{"formula": "BeCd4SSe4", "sg": "R3m, no. 160", "xc": "DFT-r2SCAN", "volume [Å³ per atom]": 25.8}
{"formula": "BeZn2Te3", "sg": "Imm2, no. 44", "case": "(100) slab, t_film = 10.4 Å", "xc": "HSE12", "electron affinity [eV]": 3.05}